1. Cl/Si(100)-(2×1) (1 ML, one Cl per dimer atom), surface Si atom (bonded to Cl and 2 Si, and to C of the adsorbate; 1.8 Å below the adsorbate-free surface's top heavy atom) beside reacted EtCOOH (inserted into a surface Si-Si bond), coverage 0.85 per nm²: HSE06 ΔSCF on r2SCAN+rVV10 geometries (remark: other products may be lower) core-level Si 2p3/2 binding energy (from the vacuum level of the adsorbate-free surface, calibrated to one measured line) 106.01 eV, core-level Si 2p3/2 binding-energy shift (relative to the substrate's own line) 0.94 eV